HCHO* → CH2* + O* on Mo(110) already carrying 12.5 × 10¹⁴ CO/cm², lateral cell area: 1.12 nm²
functional: RPBE//rev-vdW-DF2
remark: any barrier to entering the layer is left out
TS energy vs. gas-phase reactant: 1.71 eV

the reaction CH3CH(CH3)OH* → CH3CH(CH2)OH* + H* on Rh(111) precovered with 1.9 acac per nm², 1.57 nm² cell, acac: acetylacetonate
functional: r2SCAN+rVV10//rev-vdW-DF2
remark: the same calculation in rev-vdW-DF2 missed its lab check on clean surfaces' barriers; any barrier to entering the layer is left out; the slab's lower magnetic state isn't used
TS energy vs. gas-phase reactant: -0.55 eV

HCOOH* → CHOH* + O* on Ru(10-15) already carrying 5.9 × 10¹⁴ C2H5/cm², lateral cell area: 1.35 nm²
functional: r2SCAN+rVV10//rev-vdW-DF2
remark: the same calculation in rev-vdW-DF2 missed its lab check on clean surfaces' barriers; the layer has a lower arrangement that the search missed; the layer rearranges into a higher form than its reference, and a lower one may exist; the search may have missed a lower arrangement of the layer
TS energy vs. gas-phase reactant: 0.33 eV
transition-state energy relative to that on the clean surface, both referenced to the gas phase: 1.07 eV